Task: estimate the r2SCAN with a full core hole result for an O atom (neighbours Zn at 2.04 Å (which has 4 O), In at 2.07 Å (5 O), In at 2.14 Å (5 O), In at 2.28 Å (6 O)) in a-In-Zn-O (cation ratio In:Zn = 1:1) (defect-free, quenched sample 3, 1 eV broadening, energy scale calibrated to ZnO's measured peak) (remark: not checked against measurements; a learned potential made the glass).
Answer: O K-edge absorption cross section at the 1st of 2 peaks 1.01 Mb and σ$_{peak}$ (O K-edge, 2nd of 2 peaks) 0.84 Mb

Task: estimate the r²SCAN result for an O atom (neighbours Ga at 1.82 Å (which has 3 O), Ga at 1.83 Å (4 O), Zn at 2.02 Å (5 O); 2.79 Å from the defect) at an O vacancy (charge +1; the missing O was bonded to 1 Ga and 2 Zn; nearest metals Ga at 1.6 Å, Zn at 2.0 Å, Zn at 2.4 Å, Ga at 2.7 Å and Ga at 2.7 Å) in amorphous phase of InGaZnO$_4$ (270 K/ps quench) (remark: not checked against measurements; a learned potential made the glass; this form is never the stable one in HSE06).
Answer: A$_{iso}$(¹⁷O) -65.2 MHz, ¹⁷O hyperfine coupling A$_{xx}$ (smallest-magnitude principal value) -56.6 MHz, principal ¹⁷O HFCC (middle in magnitude) -57.1 MHz and largest-magnitude principal value of the ¹⁷O hyperfine tensor -81.8 MHz

Task: estimate the r2SCAN+rVV10 result for wurtzite GaN alloyed with La at 16.7% of the cation sites ((0001) film at 0% biaxial strain, one quasi-random Ga40La8N48 cell) (remark: not checked against measurements).
Answer: c-axis longitudinal acoustic velocity with piezoelectric stiffening 6.87 km s⁻¹

Task: estimate the PBEsol ΔSCF on r2SCAN+rVV10 geometries result for a Ti atom (in C6H18N3Ti; bonded to 3 N, and to N of the surface) of the adsorbed product of the step N-H* + Ti(NMe2)4 → N-Ti(NMe2)3* + HNMe2 on (0001) surface of β-Si$_3$N$_4$ with NH$_2$ and NH coverages of 6.0 and 6.0 nm⁻² (coverage 0.67 per nm²) (remark: its lab check passed, but had no case like this; its calibration, in a metal, may not carry over; the product may have lower forms; less sure, as electrons probably drifted into a level that the hole pulls down; less sure for a transition metal in a compound).
Answer: Ti 2p3/2 BE (vs. E$_{vac}$ of the adsorbate-free surface, one-point calibration to experiment) 459.69 eV

Task: estimate the RPBE on r2SCAN+rVV10 geometries result for one Cu adatom on freestanding monolayer h-BN with a single V_B, in-plane lattice expanded by 4% biaxially (remark: the same calculation in r2SCAN+rVV10 missed its lab check).
Answer: binding strength at the deepest site, measured from the isolated atom (positive if bound) 5.65 eV, transition-state energy relative to the isolated atom, for passage through the sheet -5.26 eV, relative energy of the deepest site (zero: adatom on pristine sheet) -5.69 eV and energy change from an adatom on the pristine sheet to the transition state for crossing the sheet -5.30 eV

Q: What does r2SCAN ΔSCF on r2SCAN+rVV10 geometries give for an N atom (in C6H18N3Si; bonded to 2 C and Si, and to Ru of the surface; one of 2 alike) of reacted SiH(NMe2)3 (split into C6H18N3Si (on Ru) and H (on Ru)) on bare Ru(0001) (coverage 0.99 per nm²) (remark: not checked against measurements; other products may be lower)?
A: The shift in nitrogen 1s binding energy from that of nitrogen bonded to 2 C and Si in tris(dimethylamino)silane vapour, on adding the work function of the surface without the adsorbate is 0.34 eV, the initial-state part of the N 1s shift (relative to N bonded to 2 C and Si in gaseous SiH(NMe2)3, after adding the adsorbate-free surface's work function) is 2.99 eV and the final-state (screening) part of the N 1s shift (relative to N bonded to 2 C and Si in gaseous SiH(NMe2)3, after adding the adsorbate-free surface's work function) is -2.65 eV.

Task: estimate the PBE0-D3(BJ)//ωB97X-D3(BJ) result for the gas-phase dissociative ionization e⁻ + Mo(C4H6)(CO)3 → Mo(C4H6)(CO)2 + CO⁺ + 2 e⁻ (ligand: butadiene) (remark: not checked against measurements).
Answer: thermodynamic energy threshold E$_{thr}$ at 0 K 15.97 eV

Task: estimate the r²SCAN result for interstitial O atom in the vicinity of the a-HfO$_2$/a-In$_3$GaZn$_2$O$_8$ interface (1.8 Å into the amorphous In3GaZn2O8 from interface 1, bonded to 1 Hf + 1 In + 1 O at charge +2, bonded to 2 Hf + 1 Zn at charge -2) (remark: one site in one model; a metastable level in HSE06; the glass itself may hold the carrier; its depth differs with its charge; the same calculation in HSE06 missed its lab check).
Answer: E(0/-1) − E$_V$, with E$_V$ of amorphous In$_3$GaZn$_2$O$_8$ 0.81 eV and E(-1/-2) − E$_V$, with E$_V$ of amorphous In$_3$GaZn$_2$O$_8$ 0.44 eV

Task: estimate the r2SCAN molecular dynamics result for the recoil ejection of F from the surface of fluorinated α-Al2O3(0001), with 15.3 bridging F per nm² (kick along the outward normal to the F atom, which has 2 F-Al bonds to the surface and is outermost, 1.37 nm² cell at 0 K, one trajectory after a recoil of 9.357 eV).
Answer: F rise (t = 5.65 fs) 0.54 Å, F rise (t = 11.98 fs) 1.07 Å, F rise (t = 18.1 fs) 1.51 Å, F rise (t = 26.81 fs) 2.03 Å, F rise (t = 37.33 fs) 2.55 Å and F rise (t = 49.78 fs) 3.06 Å

Task: estimate the r²SCAN result for interstitial H in Ta2C (space group P-3m1) (most stable site, H next to 4 Ta).
Answer: H Bader charge -0.70 e and QTAIM atomic basin volume of H 4.6 Å3

Task: estimate the r²SCAN result for interstitial C in monoclinic HfO2 (space group P21/c) (charge +4, C1 symmetry, local vibrational mode: the highest of 4) (remark: its lab check passed, but had no case like this; the structure may be metastable in r2SCAN).
Answer: ω$_{harm}$ 1100 cm-1, ω$_{harm}$ (¹²C → ¹³C at the defect's C) 1066 cm-1 and harmonic wavenumber after ¹⁶O → ¹⁸O isotopic substitution of one oxygen atom 1.39 Å from the defect's carbon 1095 cm-1

Q: What does HSE06 on r2SCAN+rVV10 geometries give for cubic rocksalt (B1) AlN with calcium and silicon substituting 16.7% and 16.7% of the cations, respectively (stress-free, one quasi-random Al32Ca8Si8N48 cell) (remark: the same calculation in r2SCAN+rVV10 missed its lab check)?
A: The relative energy with respect to the wurtzite phase is 418.7 meV per formula unit.

Task: estimate the r2SCAN-D4//ωB97X-D3(BJ) result for the gas-phase dissociative electron attachment e⁻ + ZnMeEt → ZnMe + C2H5⁻ (remark: not checked against measurements).
Answer: thermodynamic energy threshold E$_{thr}$ at 0 K 3.08 eV

Task: estimate the ωB97M-V//ωB97X-D3(BJ) result for the gas-phase dissociation SnHEt⁺ → SnH⁺ + C2H5 (remark: not checked against measurements).
Answer: D(0 K) 1.53 eV

Q: What does r2SCAN-D4//ωB97X-D3(BJ) give for the appearance of Cl⁺ from gaseous MoF$_2$Cl$_4$ under electron impact (co-products: MoF$_2$Cl$_3$ + 2 e⁻) (remark: not checked against measurements)?
A: The thermodynamic energy threshold E$_{thr}$ at 0 K is 14.93 eV.

Q: What does r2SCAN+rVV10 give for the reaction O-H* + Mo(NMe2)4 → O-Mo(NMe2)3* + HNMe2 (Mo(NMe2)4 = tetrakis(dimethylamido)molybdenum) on OH-terminated amorphous SiO$_2$ (4.1 OH nm⁻²) (1.45 nm² cell) (remark: not checked against measurements; one patch of a glass that a learned potential made; the slab has a lower form)?
A: The E(separated products) − E(separated reactants) is -1.19 eV.

Q: What does r²SCAN give for an O atom (bonded to 1 In, 1 Ga and 1 Zn; 3.24 Å from the defect) at an O vacancy (charge +2; the missing O was bonded to 4 In; nearest metals In at 2.4 Å, In at 2.6 Å, In at 2.6 Å, In at 2.7 Å and Ga at 3.8 Å) in amorphous 3:2:1 indium-gallium-zinc oxide (remark: not checked against measurements; a learned potential made the glass; without the cell's charged background, about 0.2 eV higher per unit of positive charge; with the core hole its sign may differ)?
A: The O 1s BE shift (initial state only) vs. mean O BE of the defect-free film is -0.32 eV and the O 1s binding energy shift in the initial-state approximation, relative to the same atom without the defect is 0.33 eV.

Q: What does optB88-vdW//rev-vdW-DF2 give for the reaction H2* → 2 H* on Rh(111) precovered with 7.9 O per nm² (1.01 nm² cell) (remark: the same calculation in rev-vdW-DF2 missed its lab check on clean surfaces' barriers; the layer rearranges into a higher form than its reference, and a lower one may exist; the search may have missed a lower arrangement of the layer; getting through the layer probably has a higher barrier)?
A: The activation energy from the adsorbed reactant is 0.37 eV, the E$_a$ of the reverse step, with the products adsorbed apart as the reference is 0.53 eV and the transition-state energy referenced to the vapour-phase reactant is 0.27 eV.

Q: What does r²SCAN give for the asymmetric 21.8° grain boundary (1 -5 3)/(1 -17 5) (Σ21) in fcc Cu?
A: The V$_{xs}$/A is 0.16 Å and the shortest copper-copper distance is 2.32 Å.

Q: What does rev-vdW-DF2 give for Al(CH3)2Br adsorbed on Al-terminated Al3Ti(110) (remark: an adsorbate has partly split; some starts fell apart, so it may be short-lived)?
A: The d(Al_ads–Ti_surf), shortest is 2.92 Å, the shortest bond from adsorbate Al to surface Al is 2.99 Å, the d(Br_ads–Al_surf), shortest is 2.68 Å, the intra-adsorbate Al–Br bond length is 2.86 Å and the intra-adsorbate Al–C bond length is 2.00 Å.

Task: estimate the r2SCAN+rVV10//rev-vdW-DF2 result for the reaction Cu(hfac)(vtms)* → Cu(hfac)* + vtms* on Al-terminated θ-CuAl2(001) (hfac: hexafluoroacetylacetonate, vtms: vinyltrimethylsilane, SiC5H12) (remark: this method puts whole depositions too far uphill).
Answer: ΔE of reaction with adsorbates at infinite separation -1.22 eV

Q: What does PBEsol give for rutile-phase TiO$_2$ containing 2 Al in place of Ti and 1 vacant O site per 16 formula units (lowest arrangement found, (100) film at -2% biaxial strain, space group Cm, the ideal rutile cell's axes) (remark: not checked against measurements; the rutile cell can't hold a distortion that may lower it; undoped rutile TiO2 comes out much too soft; includes local shifts around the defects)?
A: The average polar displacement of Ti along a is 0.038 Å, the average b-axis polar displacement of titanium atoms is 0.034 Å and the mean Ti polar displacement along the c axis is 0.000 Å.

Task: estimate the PBEsol on r2SCAN geometries result for solute Co atoms in hexagonal WC (space group No. 187) (rich limits set by the pure elements or spontaneous vacancies, ignoring other compounds) (remark: not checked against measurements).
Answer: equilibrium interstitial diffusion activation energy Q in the W-rich limit, measured from its lowest-energy site 5.84 eV and equilibrium interstitial diffusion activation energy Q in the C-rich limit, measured from its lowest-energy site 6.33 eV

Q: What does harmonic transition-state theory on r2SCAN+rVV10//rev-vdW-DF2 give for *Nb(CH$_3$)Cl$_2$ → *Nb(CH$_3$)Cl + *Cl on NbSi$_2$(10$\bar{1}$2) (Si-terminated) (remark: the same calculation in rev-vdW-DF2 missed its lab check on barriers)?
A: The lg(k$_{rev}$/s⁻¹) at 300 °C, site-normalised, unit coverages is 6.9.